Simulation summary

Ca2CoWO6 (space group P21/c) by r2SCAN+U → free energy of adsorbed OH 0.02 eV, overpotential of oxygen evolution 0.65 V, free energy of the step from OH to O 1.88 eV, distance from 1.6 eV of the free energy of the step from OH to O 0.28 eV
TaMo2O8 (space group Cm, No. 8) by r2SCAN+U → free energy of adsorbed OH 0.23 eV
LiMo2O4 (space group Imma, No. 74) by r2SCAN+U → free energy of adsorbed OH -1.36 eV, overpotential of oxygen evolution 1.90 V, free energy of the step from OH to O 0.29 eV, distance from 1.6 eV of the free energy of the step from OH to O 1.31 eV
Y2CrSbO7 (space group Imma, No. 74) by r2SCAN+U → free energy of adsorbed OH 1.24 eV, overpotential of oxygen evolution 0.34 V, free energy of the step from OH to O 1.57 eV, distance from 1.6 eV of the free energy of the step from OH to O 0.03 eV
Li5Mn2Fe3O10 (space group C2/c) by r2SCAN+U → free energy of adsorbed OH 0.79 eV
BaMn2V2O8 (space group I41/acd) by r2SCAN+U → free energy of adsorbed OH 0.33 eV, overpotential of oxygen evolution 1.00 V, free energy of the step from OH to O 2.23 eV, distance from 1.6 eV of the free energy of the step from OH to O 0.63 eV
Y3VO6 (space group R-3, No. 148) by r2SCAN+U → free energy of adsorbed OH -0.11 eV, overpotential of oxygen evolution 1.43 V, free energy of the step from OH to O 0.37 eV, distance from 1.6 eV of the free energy of the step from OH to O 1.23 eV
iron(II) oxide (space group Immm, No. 71) by r2SCAN+U → free energy of adsorbed OH 0.58 eV, overpotential of oxygen evolution 0.88 V, free energy of the step from OH to O 2.11 eV